According to HISS, Bi on Si's site next to Bi on Si's site in diamond cubic Si (Fd-3m) (net spin 1 μB at charge +1 and 0 μB at charge 0) (remark: one charge is never the lowest (negative U); it has rearranged away from the named sites; the pair isn't bound at some charges; from an extrapolated curve; such values missed their lab check) has a relaxation energy in charge state 0, from the equilibrium geometry of charge state +1 of 0.36 eV.